DFT results

| formula | symmetry | functional | result |
|---|---|---|---|
| Pt2Cu2Au | Cmmm | r²SCAN | E_f -0.04 eV atom⁻¹ |
| LaIr₂SnSb | P4/nmm, No. 129 | r²SCAN | 5p-projected electron count per Sb site in the occupied bands 3.3; occupied Sb 5p band centre relative to EF -4.54 eV |
| YMgInGe2 | P3m1 | r²SCAN | indium electric field gradient (Vzz) -1.50 ×10²¹ V/m²; (Vxx − Vyy)/Vzz at the In site 0.00; absolute value of eQV_zz/h at the indium nucleus 28.0 MHz; highest nuclear quadrupole resonance frequency of indium 4.67 MHz |
| NaCa2TiCl8 | P2/m | HSE06 | highest Ti on-site moment magnitude within atom-centered spheres 0.83 Bohr magnetons |
| La₂Pd₂O₇ | Fd3̄m, No. 227 | r²SCAN | mean La Bader volume 17.4 Å3; mean Pd Bader volume 11.7 Å3; mean O Bader volume 12.4 Å3 |
| HfTiFeRu | P4mm, No. 99 | r²SCAN | 4d-projected electron count per Ru site in the occupied bands 7.4; occupied Ru 4d band centre relative to EF -2.75 eV |
| MgBeTe₂ | I4̄2d, No. 122 | GW (G₀W₀@r2SCAN) | calculated E_gap 3.53 eV |
| TaCoGa | P6̄2m, No. 189 | r²SCAN | solar absorptance of an opaque sample 45 %; T_lum (film thickness 10 nm) 14 %; hyperbolic window width 0.00 eV; average interband ε₂ between 800 and 2500 nm 20 |
| BaIr4In6 | I-42m | r²SCAN | 5p-projected electron count per Ba site in the occupied bands 5.9; occupied Ba 5p band centre relative to EF -13.30 eV; 5d-projected electron count per Ir site in the occupied bands 8.2; occupied Ir 5d band centre relative to EF -2.20 eV; 5s-projected electron count per In site in the occupied bands 1.3; occupied In 5s band centre relative to EF -5.29 eV |
| Ca2MgZn4Ge3 | P-4m2 | r²SCAN | imaginary part of the interband dielectric function at 3 eV 21; imaginary part of the interband dielectric function at 5 eV 6.3 |
| LiAgMn₂Br₆ | R3, No. 146 | r2SCAN+U+rVV10 shifted to the HSE06 gap | refractive index n (λ → ∞) 1.99; high-frequency dielectric constant ε∞ 3.95; index of refraction at 589 nm 2.04; long-wavelength birefringence 0.007; birefringence at 589 nm 0.006; Abbe's number 26 |
| Sr₂MnTe₃ | Pnma, No. 62 | r2SCAN+rVV10 | hull distance 41 meV per atom; cohesive energy per atom 3.99 eV atom⁻¹; D_calc 5.15 g/cm^3; heat of formation with spin-orbit effects included -1.500 eV atom⁻¹ |
| Ca₂Cu₄As₃P | P4̄m2, No. 115 | r²SCAN | L* 66; CIE a* -2; yellowness (b*) -6; chroma (C*ab) 6 |
| YCo2Al | Pmma | r²SCAN | real relative permittivity (n² − k²) at 633 nm 0.02; imaginary permittivity ε″ at 633 nm 22 |
| TiVPd14 | P4/mmm | r²SCAN | maximum ρλ over the transport axes 14.0 ×10⁻¹⁶ Ω m²; current spin polarization -4 % |
| Hf₂Ni₂Ir | P4/mbm, No. 127 | r²SCAN | ratio of absorption cross-section to particle volume for a small sphere suspended in water at wavelengths of 400 to 700 nm 14 μm²/μm³; ratio of absorption cross-section to particle volume for a small sphere suspended in water at wavelengths of 700 to 1350 nm 5.5 μm²/μm³ |